Simulation summary

Au6InSn [P4/mmm] / PBEsol / density 16.14 g/cm³ / average nearest-neighbor distance 2.939 Å / avg. distance from Au to its 12 NNs 2.953 Å
Al3GaN4 [P-43m] / PBE / density 3.929 g/cm³ / average nearest-neighbor distance 1.914 Å / a 4.437 Å / avg. distance from Al to its 4 NNs 1.906 Å / avg. distance from Ga to its 4 NNs 1.968 Å
Ge2MgO4Zn [Cmmm] / PBE / density 5.188 g/cm³ / average nearest-neighbor distance 2.171 Å / a 6.351 Å / lattice parameter b 9.466 Å / cell parameter along the c axis 3.183 Å / avg. distance from Mg to its 6 NNs 2.246 Å
CoNi3Pd4 [R-3m] / PBEsol / density 10.78 g/cm³ / average nearest-neighbor distance 2.591 Å / a 5.302 Å / cell parameter along the c axis 12.54 Å / avg. distance from Co to its 12 NNs 2.621 Å / avg. distance from Ni to its 12 NNs 2.621 Å
TiSn3O8 [P3m1] / r2SCAN / density 2.660 g/cm³ / average nearest-neighbor distance 1.865 Å / a 6.175 Å / cell parameter along the c axis 10.06 Å / avg. distance from Sn to its 4 NNs 1.917 Å
NbTaTe8 [P422] / PBEsol / density 7.570 g/cm³ / average nearest-neighbor distance 2.861 Å / a 6.476 Å / cell parameter along the c axis 6.772 Å / avg. distance from Nb to its 8 NNs 2.861 Å / avg. distance from Ta to its 8 NNs 2.862 Å
RuMo2IrSi8 [Cmmm] / PBEsol / density 6.535 g/cm³ / average nearest-neighbor distance 2.469 Å / a 7.129 Å / lattice parameter b 14.19 Å / cell parameter along the c axis 3.567 Å / avg. distance from Mo to its 8 NNs 2.577 Å
CoNi4PdSi12 [Cmmm] / r2SCAN / density 5.101 g/cm³ / average nearest-neighbor distance 2.326 Å / a 5.451 Å / lattice parameter b 16.09 Å / cell parameter along the c axis 5.473 Å / avg. distance from Co to its 8 NNs 2.311 Å
Al3As2BiGa3Sb3 [Cm] / PBE / density 4.979 g/cm³ / average nearest-neighbor distance 2.581 Å / a 7.452 Å / lattice parameter b 12.91 Å / cell parameter along the c axis 7.454 Å / conventional-cell β 109.4 °
CuAu-ordered AlGaN2 [P-4m2] / PBE / density 4.625 g/cm³ / average nearest-neighbor distance 1.923 Å / avg. distance from Ga to its 4 NNs 1.969 Å / avg. distance from Al to its 4 NNs 1.907 Å
Ge2HfO8Ti [Immm] / PBE / density 6.418 g/cm³ / average nearest-neighbor distance 1.949 Å / a 5.986 Å / lattice parameter b 6.521 Å / cell parameter along the c axis 6.623 Å / avg. distance from Ti to its 6 NNs 1.983 Å
HfO4Ti [Pmc21] / PBEsol / density 4.391 g/cm³ / average nearest-neighbor distance 1.890 Å / a 3.849 Å / cell parameter along the c axis 6.124 Å / avg. distance from Hf to its 5 NNs 2.009 Å [observed: HfO4Ti (Pbcn): density 7.21 g/cm³]
Pd4S5Te3 [R3] / PBE / density 6.540 g/cm³ / average nearest-neighbor distance 2.412 Å / a 8.902 Å / cell parameter along the c axis 10.75 Å / avg. distance from Te to its 4 NNs 2.639 Å / avg. distance from S to its 4 NNs 2.526 Å
O8TaTi3 [Pmmm] / r2SCAN / density 5.770 g/cm³ / average nearest-neighbor distance 1.980 Å / a 2.992 Å / lattice parameter b 6.574 Å / cell parameter along the c axis 6.623 Å / avg. distance from Ti to its 6 NNs 1.987 Å
AlGaIn2N4 [Cm] / PBEsol / density 6.066 g/cm³ / average nearest-neighbor distance 1.968 Å / a 10.83 Å / lattice parameter b 6.676 Å / cell parameter along the c axis 7.904 Å / conventional-cell β 132.9 °
ZrTi2Ta2N5 [Immm] / PBE / density 9.678 g/cm³ / average nearest-neighbor distance 2.174 Å / a 3.104 Å / lattice parameter b 4.398 Å / cell parameter along the c axis 15.56 Å / avg. distance from Ta to its 6 NNs 2.199 Å
Ge8S4Se3Te [Cm] / rev-vdW-DF2 / density 4.877 g/cm³ / average nearest-neighbor distance 2.497 Å / a 8.800 Å / lattice parameter b 7.657 Å / cell parameter along the c axis 11.71 Å / conventional-cell β 112.1 °
AlInN2 [Pm] / PBE / density 5.342 g/cm³ / average nearest-neighbor distance 1.978 Å / a 5.821 Å / lattice parameter b 3.334 Å / cell parameter along the c axis 10.88 Å / conventional-cell β 90.25 °
As3Ga2In [Cm] / r2SCAN / density 5.392 g/cm³ / average nearest-neighbor distance 2.481 Å / a 21.34 Å / lattice parameter b 4.105 Å / cell parameter along the c axis 7.136 Å / conventional-cell β 109.3 °
Hf2O9Pb3Zr [Cm] / PBEsol / density 9.374 g/cm³ / average nearest-neighbor distance 2.106 Å / lattice parameter b 5.844 Å / cell parameter along the c axis 7.170 Å / conventional-cell β 90.55 ° / avg. distance from Hf to its 6 NNs 2.086 Å
Li8O16S3Se [P1] / r2SCAN / density 2.416 g/cm³ / average nearest-neighbor distance 1.634 Å / a 4.992 Å / lattice parameter b 8.274 Å / cell parameter along the c axis 8.504 Å / avg. distance from S to its 4 NNs 1.481 Å
AsIn4Sb3 [P-43m] / PBEsol / density 5.652 g/cm³ / average nearest-neighbor distance 2.731 Å / a 6.417 Å / avg. distance from As to its 4 NNs 2.683 Å / avg. distance from Sb to its 4 NNs 2.812 Å
Al2AsGaInP3 [Cm] / PBE / density 3.697 g/cm³ / average nearest-neighbor distance 2.413 Å / a 13.30 Å / lattice parameter b 4.014 Å / cell parameter along the c axis 6.938 Å / conventional-cell β 99.88 °
Mg3O4Zn [P-43m] / PBEsol / density 3.533 g/cm³ / average nearest-neighbor distance 1.975 Å / a 4.564 Å / avg. distance from Zn to its 4 NNs 1.987 Å / avg. distance from Mg to its 4 NNs 1.973 Å
Al7As4Ga2InSb6 [Pm] / r2SCAN / density 4.498 g/cm³ / average nearest-neighbor distance 2.568 Å / a 7.360 Å / lattice parameter b 4.263 Å / cell parameter along the c axis 17.50 Å / conventional-cell β 97.98 °
Cu3Ni3S5Se [P3m1] / PBEsol / density 5.342 g/cm³ / average nearest-neighbor distance 2.200 Å / a 3.616 Å / cell parameter along the c axis 16.63 Å / avg. distance from S to its 4 NNs 2.206 Å / avg. distance from Se to its 4 NNs 2.288 Å
Li10PNCl4 [Pm] / PBE / density 1.637 g/cm³ / average nearest-neighbor distance 2.263 Å / a 6.923 Å / lattice parameter b 3.918 Å / cell parameter along the c axis 9.597 Å / conventional-cell β 93.22 °
Ag2LiNaO2 [C2/c] / PBE / density 5.197 g/cm³ / average nearest-neighbor distance 2.110 Å / a 11.24 Å / lattice parameter b 6.015 Å / cell parameter along the c axis 5.833 Å / conventional-cell β 115.9 °
LaSe2Y [P4/mmm] / LDA / density 6.461 g/cm³ / average nearest-neighbor distance 2.914 Å / avg. distance from La to its 6 NNs 2.916 Å / avg. distance from Y to its 6 NNs 2.916 Å
AsIn6P3Sb2 [P31m] / PBEsol / density 5.299 g/cm³ / average nearest-neighbor distance 2.605 Å / a 7.477 Å / cell parameter along the c axis 7.120 Å / avg. distance from As to its 4 NNs 2.609 Å / avg. distance from Sb to its 4 NNs 2.772 Å
B8Sc3Y [P6/mmm] / r2SCAN / density 4.036 g/cm³ / average nearest-neighbor distance 2.058 Å / a 6.373 Å / cell parameter along the c axis 3.629 Å / avg. distance from Y to its 12 NNs 2.615 Å / avg. distance from Sc to its 12 NNs 2.574 Å
Mg3LiAu2 [P-3m1] / PBEsol / density 7.583 g/cm³ / average nearest-neighbor distance 2.776 Å / a 4.598 Å / cell parameter along the c axis 5.667 Å / avg. distance from Au to its 8 NNs 2.814 Å / avg. distance from Li to its 8 NNs 2.846 Å